First-principles data

With PBE0, we obtain for the (In_{Hf} + Ca_{Hf}) complex in monoclinic HfO2 (remark: the host may rearrange around Ca_Hf–In_Hf(-1); the host may rearrange around Ca_Hf(0)) a binding energy of the complex ((Ca_{Hf}-In_{Hf})′ from Ca_{Hf}^× + In_{Hf}′, > 0 is attractive) of 0.57 eV.